{"formula": "non-crystalline SiO2 with 4.1 surface OH groups per square nanometer", "case": "reaction O-[C4H12NSi]* + AlMe3 → O-AlMe2* + [C4H12NSi]Me (AlMe3 = trimethylaluminium) at a full inhibitor layer of bis(dimethylamino)dimethylsilane (bound by SiMe2(NMe2)2 + H* → SiC4H12N* + C2H7N; 2.1 per nm²), less one molecule per cell,, A = 1.45 nm², P = 10 Pa", "xc": "transition-state theory on r²SCAN+rVV10", "remark": "not checked against measurements; one patch of a glass that a learned potential made; the reference layer relaxed to a lower form; the slab has a lower form; with estimated vibrations", "log10 of the prefactor of the reaction from the adsorbed state in s⁻¹ (250 °C)": 13.1, "log10 of the rate constant of the reaction from the adsorbed state in s⁻¹ (250 °C)": -7.4}
{"formula": "W (110), bare", "case": "reaction [S]* + SiH2I2 → I* + [S]SiH2I* at a full inhibitor layer of butanethiol (bound by BuSH → C4H9* + S* + ½ H2; 2.7 per nm²), A = 1.48 nm², P = 10 Pa", "xc": "transition-state theory on r²SCAN+rVV10", "remark": "not checked against measurements; with estimated vibrations", "log10 of the prefactor of the reaction from the adsorbed state in s⁻¹ (400 °C)": 12.9, "log10 of the rate constant of the reaction from the adsorbed state in s⁻¹ (400 °C)": 7.4}
{"formula": "Ru (0001), bare", "case": "reaction [C6H5N]H* + RuCp2 → [C6H5N]Ru(C5H5)* + CpH (RuCp2 = bis(cyclopentadienyl)ruthenium) at a full inhibitor layer of aniline (bound by aniline → C6H6N* + ½ H2; 1.9 per nm²), A = 1.57 nm², P = 10 Pa", "xc": "transition-state theory on r²SCAN+rVV10", "remark": "not checked against measurements; with estimated vibrations", "log10 of the prefactor of the reaction from the adsorbed state in s⁻¹ (250 °C)": 12.1, "log10 of the rate constant of the reaction from the adsorbed state in s⁻¹ (250 °C)": -10.5}
{"formula": "pristine (100) surface of TiN", "case": "reaction AlHMe2 → AlMe2* + H* (AlHMe2 = hydridodimethylaluminium), A = 1.16 nm², P = 10 Pa", "xc": "transition-state theory on r²SCAN+rVV10", "remark": "this method missed its lab check on sticking probabilities; with estimated vibrations", "log10 of the prefactor of the reaction from the adsorbed state in s⁻¹ (250 °C)": 12.5, "log10 of the rate constant of the reaction from the adsorbed state in s⁻¹ (250 °C)": -4.6}